Calculated properties

ZrTi2Fe9 (R-3m); DFT-r2SCAN; largest atomic moment 2.60 μB; magnetisation 1.27 T; size of the spin polarisation at Fermi level 8 %
Co2MnSn (Fm-3m); DFT-r2SCAN; largest atomic moment 3.41 μB; magnetisation 1.15 T; size of the spin polarisation at Fermi level 29 %; lead of parallel spins over the best other order 100 meV per magnetic atom; vs measured: ordered moment 3.6 μB (L2_1, for Mn); Co2MnSn (Fm-3m): saturation magnetisation 0.993 T (298 K, effective magnetisation, includes small anisotropy contribution; 100 nm film, ferromagnetic resonance)